{"compound": "RuNbP2", "space_group": "P3m1", "system": "at 6 GPa", "method": "DFT-PBEsol", "D(E) averaged from about 0.2 eV below to about 0.2 eV above EF [states/eV per atom]": 0.832, "Fermi velocity averaged over the Fermi surface [10⁵ m/s]": 3.555}
{"compound": "W3MoO12", "space_group": "Pmm2", "system": "-1.6% biaxial strain in the (001) plane", "method": "HSE06@PBE", "theoretical Eg (direct) [eV]": 1.978}
{"compound": "rhombohedral ordered Cd0.4Zn0.6S", "space_group": "R3m", "system": "+3.6% (0001) biaxial strain", "method": "DFT-PBEsol", "average volume per atom [Å^3/atom]": 22.3}
{"compound": "In2GaAs3", "space_group": "P3m1", "method": "DFT-PBE", "remark": "doubtful", "Voigt–Reuss–Hill shear modulus [GPa]": 24.53, "Young's modulus (Voigt–Reuss–Hill average) [GPa]": 63.46, "elastic stiffness constant C11 [GPa]": 84.56, "elastic stiffness constant C12 [GPa]": 40.52, "elastic stiffness constant C13 [GPa]": 26.89, "elastic stiffness constant C33 [GPa]": 103.6}
{"compound": "ordered Mg0.5Cd0.5I2", "system": "atomically thin sheet", "method": "PBE+D3", "CBM depth below vacuum [eV]": 3.75}
{"compound": "orthorhombic Pb2CuO3", "space_group": "Immm", "method": "MACE-MPA-0 (machine-learned potential)", "average volume per atom [Å^3/atom]": 15.6}
{"compound": "orthorhombic In7PAs3Sb3", "space_group": "Imm2", "method": "DFT-PBE", "formation energy per atom [eV atom⁻¹]": -0.16}
{"compound": "Ge3Si3N8", "space_group": "P-6", "system": "-1% biaxial strain in the (0001) plane", "method": "PET-OMat-S (machine-learned potential)", "energy relative to the unstrained structure [meV per atom]": 3.263, "mean in-plane stress σ∥ (positive = tensile) [GPa]": -4.538}